With DFT-r2SCAN, we obtain for an orthorhombic PtZrGe(001) slab (Pnma) (15.3 Å thick film) a mean density of states in a window of roughly ±0.2 eV centred on E_F of 0.383 states/eV per atom.
With r2SCAN+D3(BJ), we obtain for the Vac_{In}^{0} defect (site 1 of 3) in rhombohedral AlIn3Sc4N8 (R3m) (calculated in a cell of 48 atoms) (remark: doubtful: the moment doesn't fit the electron count, so bands are partly filled on this k-mesh) a total spin moment per cell of 1.8 μB and a largest local magnetic moment (spin contribution) of 0.460 μB.